With r2SCANh, we obtain for a neutral Te vacancy in K2NaLiTe2 [P-4m2] (24-atom supercell) a calculated widest gap near the Fermi level of 1.557 eV and a calculated gap between filled and empty levels of 1.247 eV.

Calculations on a thin (100)-oriented layer of Y4Ru3Ni (~7 Å slab cut parallel to {110} of the cubic parent structure, with Pt occupying the outermost Ni sites) with PBEsol yield a calculated band gap of 0.00 eV.

Calculations on the (100) surface of HgTl4S2 [P-1] (7.8 Å film) with r2SCAN yield a surface energy of 0.21 J/m2.

With HSE06, we obtain for a Mn atom occupying a Ni lattice site in V7Ni [I4/mmm] (1 out of 4) (remark: doubtful: it includes the strain energy of another functional's geometry) a substitution energy of 1.03 eV.

With r2SCAN, we obtain for a neutral N vacancy in TaNbN2 [P-3m1] (36-atom supercell) a mean outward shift of the defect site's first shell of neighbours of 0.042 Å and a largest shift of a host atom of 0.049 Å.

Calculations on a two-dimensional structure of Ni2Al2Se5 [P-3m1] (2L) with r2SCAN+rVV10 (remark: not the ground state; doubtful) yield a work function of 3.91 eV.

Calculations on a (100)-oriented Zr2AuAl2 surface [P4/mbm] (9.8 Å thin film) with r2SCAN+SOC yield a density of states within about 0.2 eV of the Fermi level of 0.585 states/eV per atom.

With r2SCAN+D4, we obtain for a (100)-oriented Bi2O2Se surface [C2/c] (12.4 Å thin film) an ionization energy of 4.58 eV. In experiments on Bi2O2Se (I4/mmm), the ionisation energy is 5.1 eV (n-type, valence band level).

With HSE06, we obtain for a P atom occupying a Se lattice site (next to 3 Cu and 1 Ta) in Cu6TaNbSe8 [I-4m2] (1 out of 16) a substitution energy of 2.06 eV.

Calculations on Ag3Cd2BiO6 [C2/m] with PBEsol (remark: doubtful: the average over energy may be far from the value at the Fermi level itself, and can even change the other way) yield a density of states within about 0.4 eV of the Fermi level of 0.246 states/eV per atom.

With HSEsol, we obtain for the (110) surface of BeZnSe2 [Pmn21] (10.2 Å film) (remark: doubtful: it includes the strain energy of another functional's geometry) a surface energy of 0.96 J/m2.

Calculations on In2Ga3P5 [I-4m2] with HSEsol+SOC yield a calculated smallest direct gap of 1.814 eV. In the lab, Ga0.6In0.4P (alloy, F-43m) shows an optical gap of 1.85 eV (continuous film 3-3.5 nm thick on GaP(111), ion-implanted and annealed, light absorption edge extrapolation).

With HSE06, we obtain for a Sr atom occupying a Ba lattice site in Ba2Ag3GaAl4 [C222] (1 out of 6) a density of states within about 0.4 eV of the Fermi level of 0.444 states/eV per atom.

With HSE06, we obtain for the (100) surface of Nb2Co2In [P4/mbm] (10.5 Å film) a density of states within about 0.2 eV of the Fermi level of 0.546 states/eV per atom.

With r2SCAN, we obtain for a (101)-oriented Mg5Y surface [P4/mmm] (16.7 Å thin film) a work function of 3.61 eV.

Calculations on Sc substituting for Ta in double perovskite Sr2AlTaO6 [Fm-3m] (1 in 4) with r2SCAN+D3(BJ) yield a calculated widest gap near the Fermi level of 3.993 eV and a calculated gap between filled and empty levels of 0.000 eV.

Calculations on a (10-10)-oriented Na6OTe2 surface [P-3m1] (5.9 Å thin film) with r2SCAN+D4 yield a surface energy of 0.49 J/m2.

With OFR2, we obtain for HfTiSi [P-62m] a calculated band gap of 0.00 eV.

Calculations on Ba2HgAsP [Cmc21] with r2SCAN yield a mean electron mass of 0.17 m_e.

Calculations on the (110) surface of Hf5MoFe4 [P4/mmm] (4.4 Å film) with r2SCAN yield a mean distance to the nearest neighbour of 2.498 Å, a distance between the film's outermost nuclei of 2.390 Å and a shortest distance between two atoms of 2.483 Å.

Calculations on a (100)-oriented UAl4 surface [Imma] (6.5 Å thin film) with PBEsol (remark: not the ground state) yield a work function of 3.76 eV.

With r2SCAN, we obtain for PtPdSi [Pm] a lattice constant a of 6.339 Å, a lattice constant b of 3.580 Å and a lattice constant c of 6.428 Å.

Calculations on Cd4Zr3ScBi4 [I-42m] with PBEsol yield a density of states within about 0.4 eV of the Fermi level of 0.566 states/eV per atom and an energy of mixing from CdScBi and CdZrBi in the P4/nmm structure of 13.62 meV/atom.

Calculations on a (10-10)-oriented InGeO3 surface [P-31m] (13.9 Å thin film) with HSE06 yield an electron affinity of 3.68 eV.